Simulation summary

CsH2I (space group Pmmn), (100) surface plane, thickness t = 10.8 Å by r2SCAN+rVV10 → surface energy σ 0.19 J m⁻²
ZnCuPt2 (space group I4/mmm), (100) surface plane, thickness t = 9.9 Å by PET-MAD-S 1.6 (machine-learned potential) → surface energy σ 1.88 J m⁻²
AlPtLi2 (space group F-43m), (110) surface plane, thickness t = 12.7 Å by DFT (r2SCAN) → surface energy σ 1.11 J m⁻²
TlAgO2 (space group R-3m), (11-20) surface plane, thickness t = 8.6 Å by DFT (PBEsol) → surface energy σ 0.58 J m⁻²
Pt6Ag5 (space group C2/m), (100) surface, 14.7 Å film by PET-OMAD-S (machine-learned potential) → surface energy σ 1.77 J m⁻²
AgNiCo2 (space group I4/mmm), (100) surface plane, thickness t = 5.4 Å by DFT (r2SCAN) → surface energy σ 1.76 J m⁻²
Ir2CaO6 (space group P-31m), (11-20) surface plane, thickness t = 10.5 Å by DFT (LDA) (remark: doubtful: it includes the strain energy of another functional's geometry) → surface energy σ 1.51 J m⁻²
SnPdLa (space group Pnma), (001) surface plane, thickness t = 11.9 Å by r2SCAN+SOC (remark: doubtful: it includes the strain energy of another functional's geometry) → surface energy σ 1.24 J m⁻²
SnZrO4 (space group C2/c), (001) surface plane, thickness t = 3.8 Å by DFT (LDA) (remark: doubtful: it includes the strain energy of another functional's geometry) → surface energy σ 1.18 J m⁻²
In3Pd2Ca2 (space group C2/m), (100) surface plane, thickness t = 9.5 Å by DFT (r2SCAN) → surface energy σ 0.85 J m⁻²
CrTi2Zr2N5 (space group I4/mmm), (110) surface plane, thickness t = 8.7 Å by r2SCAN+rVV10 (remark: doubtful: it includes the strain energy of another functional's geometry) → surface energy σ 1.56 J m⁻²
CuTiGe (space group Pnma), (010) surface, 5.7 Å film by hybrid DFT (HSE06) (remark: doubtful: it includes the strain energy of another functional's geometry) → surface energy σ 1.89 J m⁻²
silicon(IV) sulfide (space group Pna21), (100) surface plane, thickness t = 11.7 Å by hybrid DFT (HSE06) → surface energy σ 0.67 J m⁻²
GaLiSi2O6 (space group C2/c), (001) surface plane, thickness t = 5.0 Å by DFT (PBEsol) → surface energy σ 1.35 J m⁻²
BaSr2Sc2O6 (space group I4/mmm), (101) surface, 8.0 Å film by SCAN+rVV10 (remark: doubtful: it includes the strain energy of another functional's geometry) → surface energy σ 0.87 J m⁻²
Sn6PdPt2 (space group P-3m1), (10-10) surface plane, thickness t = 11.8 Å by DFT (r2SCAN) (remark: doubtful: it includes the strain energy of another functional's geometry) → surface energy σ 0.76 J m⁻²
Hf3Zn2 (space group P4/mmm), (110) surface, 9.1 Å film by hybrid DFT (HSE06) (remark: doubtful: it includes the strain energy of another functional's geometry) → surface energy σ 1.88 J m⁻²
NbTa2VC4 (space group R3m), (11-20) surface plane, thickness t = 6.2 Å by HISS (remark: doubtful: it includes the strain energy of another functional's geometry) → surface energy σ 3.53 J m⁻²
Pd5NbMg4 (space group P4/mmm), (101) surface plane, thickness t = 8.7 Å by DFT (PBEsol) → surface energy σ 1.73 J m⁻²
vanadium digermanide (space group P6222), (11-20) surface plane, thickness t = 6.3 Å by r2SCAN+D3(BJ)-ATM → surface energy σ 1.60 J m⁻²
BaSn2O3 (space group Imma), (100) surface, 9.2 Å film by DFT (PBEsol) → surface energy σ 0.71 J m⁻²
Pb3SSe2 (space group P21/m), (010) surface, 8.5 Å film by TPSS (remark: doubtful: it includes the strain energy of another functional's geometry) → surface energy σ 0.29 J m⁻²
BiAs3 (space group R-3m), (0001) surface plane, thickness t = 7.3 Å by WC (remark: doubtful: it includes the strain energy of another functional's geometry) → surface energy σ 0.24 J m⁻²
TlMgCsCl6 (space group P312), (11-20) surface plane, thickness t = 13.3 Å by DFT (PBEsol) → surface energy σ 0.16 J m⁻²
IrMg2Ca (space group Cmcm), (110) surface plane, thickness t = 11.7 Å by hybrid DFT (HSE06) (remark: doubtful: it includes the strain energy of another functional's geometry) → surface energy σ 1.03 J m⁻²
Nb2Y2C3 (space group C2/m), (001) surface plane, thickness t = 10.9 Å by WC (remark: doubtful: it includes the strain energy of another functional's geometry) → surface energy σ 1.92 J m⁻²
AgIr2Mg6 (space group P-3m1), (0001) surface plane, thickness t = 8.5 Å by SevenNet-0 (machine-learned potential) → surface energy σ 0.94 J m⁻²
NbTa2HfC4 (space group R3m), (11-20) surface plane, thickness t = 4.8 Å by DFT (r2SCAN) → surface energy σ 3.68 J m⁻²
In3CuRh2La3 (space group P-62m), (10-10) surface plane, thickness t = 19.5 Å by r2SCAN+SOC → surface energy σ 1.06 J m⁻²
Co2GaGe2 (space group P-3m1), (0001) surface, 14.1 Å film by DFT (r2SCAN) → surface energy σ 1.17 J m⁻²
CrCo5Al4 (space group P4/mmm), (110) surface, 6.0 Å film by DFT (PBEsol) → surface energy σ 2.43 J m⁻²
Zn3Ir3Mg2 (space group Amm2), (010) surface plane, thickness t = 17.8 Å by MACE-MPA-0 (machine-learned potential) → surface energy σ 1.31 J m⁻²